Calculated properties

| Compound | System | Theory | Remark | ¹⁹F isotropic hfc constant [MHz] | Anisotropic ¹⁹F hyperfine constant b (A∥ = a + 2b) [MHz] |
|---|---|---|---|---|---|
| corundum (aluminum oxide) | substitutional carbon impurity at the oxygen site complexed with a substitutional fluorine impurity at the oxygen site, charge 0, spin 1/2, about C1 symmetry, nucleus: F with 2 Al at 1.84 to 1.90 Å, part of the defect, 2.71 Å from the atom with the most spin | r2SCAN on HSE06 geometries | in a test radical the isotropic part was over 25% off the all-electron value | -10.3 | 4.68 |